Computed values

r²SCAN, from the optical spectrum run on Pt₆Si [P4/mmm] finished: plasma energy of the free electrons = 6.22 eV
r²SCAN, from the optical spectrum run on ScCoSi [Pnma] finished: plasma energy of the free electrons = 1.53 eV
PBEsol, from the optical spectrum run on vanadium(IV) sulfide (VS₂) [P-3m1], wavelength: 633, thickness: 200 finished: plasma energy of the free electrons = 3.89 eV
r²SCAN, from the optical spectrum run on Li2RhIn [F-43m] finished: plasma energy of the free electrons = 6.22 eV
r²SCAN, from the optical spectrum run on TiNbCCl₂ [P3m1], wavelength: 633, thickness: 10 finished: plasma energy of the free electrons = 3.83 eV
r²SCAN, from the optical spectrum run on LiPdAl₂ [Fm-3m] finished: plasma energy of the free electrons = 7.27 eV
r²SCAN, from the optical spectrum run on AcTe₂ [P4/nmm], wavelength: 633, thickness: 10 finished: plasma energy of the free electrons = 4.82 eV
r²SCAN+rVV10, from the optical spectrum run on AcSbTe₃Se [P4/nmm] finished: plasma energy of the free electrons = 7.05 eV
r²SCAN, from the optical spectrum run on YPd2In [P63/mmc] finished: plasma energy of the free electrons = 4.84 eV
PBEsol, from the optical spectrum run on LiMg₂Au [Fm-3m], wavelength: 633, thickness: 10 finished: plasma energy of the free electrons = 7.33 eV
r²SCAN, from the optical spectrum run on Zr₂PtZn [Fm-3m] finished: plasma energy of the free electrons = 4.75 eV
r²SCAN+rVV10, from the optical spectrum run on tantalum disilicide (TaSi₂) [I4/mmm] finished: plasma energy of the free electrons = 5.87 eV [experimental value: TaSi2 (P6222): plasma energy = 2.6 eV (optical)]
r²SCAN+D4, from the optical spectrum run on Zr₃Te₂ [I4/mmm] finished: plasma energy of the free electrons = 2.96 eV
r²SCAN, from the optical spectrum run on SrBe2Ge2 [P4/nmm] finished: plasma energy of the free electrons = 5.22 eV
PBEsol, from the optical spectrum run on Sr₄Cu₃Ga [P-6m2], wavelength: 555, thickness: 10 finished: plasma energy of the free electrons = 3.27 eV
r²SCAN, from the optical spectrum run on ThIr₃B₂ [P6/mmm] finished: plasma energy of the free electrons = 4.97 eV